Crystal  Symmetry  System  Functional  Remark  Result
Fe7Ni9  I4/mmm  -  EAM (force field)  not the ground state; doubtful: it relaxed to a cell whose proportions differ from the given one's by over 8%  bulk modulus K 143 GPa
BaSrZrTiO6  #216  +1.5% uniaxial strain along [001]  PET-OMAD-S (machine-learned potential)  -  volume 13.3 Å3/atom
Ag3NO3Se  #161  +1% uniaxial strain along [1-100]  r2SCAN  -  calculated minimum vertical band gap 0.992 eV
InGa4N2As3  R3m  +1.2% uniaxial strain along [11-20]  PBEsol  -  cell parameter a 3.724 angstrom; unit cell dimension c 46.90 angstrom; ρ 5.673 g/cm3; mean nearest-neighbour (NN) spacing 2.212 angstrom; shortest center-to-vertex distance in the Ga coordination polyhedron 1.928 angstrom; longest Ga bond length in the first coordination shell 2.464 angstrom
iron zinc lead oxide (FeZnPb2O6)  #146  -1.5% uniaxial strain along [0001]  HSE06  -  maximum site-projected spin moment 4.144 Bohr magnetons
Ga3AlN2P2  Pm  -  PET-OMat-S (machine-learned potential)  without LO-TO splitting  highest phonon wavenumber at q = 0 (without LO–TO splitting) 646 cm^-1
CH4N2Se  Pmc21  on the lattice of CH4N2S  PBEsol+D3(BJ)  doubtful: a control may not isolate what it is meant to, or may not be quite as described  electron effective mass 1.34 mₑ
gold indium antimonide (Au6InSb)  #139  -  HISS  -  calculated energy band gap 0.00 eV
intermetallic Ti8AgPdZn2  #139  +1% uniaxial strain along [001]  optB86b-vdW  -  N(E) within ~0.4 eV of E_F 0.820 states/eV per atom
SnC  R3m  -  PET-OMat-S+D3(BJ) (machine-learned potential)  -  heat of formation 0.70 eV per atom
C14H18Au2Cl4N2  C2/m  -0.75% biaxial strain in the (001) plane  rVV10  -  harmonic mean of the directional hole effective masses 1.190 mₑ; E_strain 0.143 meV atom⁻¹; average in-plane normal stress (+ tensile, − compressive) -0.258 GPa
Cd4Se3Te  #8  +1.2% biaxial strain in the (100) plane  r2SCAN  -  electron effective mass 0.09 mₑ
strontium lead copper arsenide (SrPbCu2As2)  #164  -  PET-MAD-S 1.6 (machine-learned potential)  -  elastic stiffness constant C44 26.90 GPa; ν_H 0.279; speed of sound (longitudinal, polycrystalline) 3.745 km s⁻¹; polycrystalline transverse sound velocity 2.074 km s⁻¹; θ_D from the mean sound velocity 246.3 K
Fe3Si  Fm-3m  +2.4% uniaxial strain along [001]  PET-OMat-S (machine-learned potential)  -  E_strain 2.501 meV atom⁻¹; uniaxial stress (tension positive) 3.044 GPa
Eu2H3Cl  P-3m1  +2.4% biaxial strain in the (0001) plane  HSE06  -  volume 16.6 Å3/atom
Ti3InO  Cmcm  at 9 GPa  PBEsol  -  volume 13.8 Å3/atom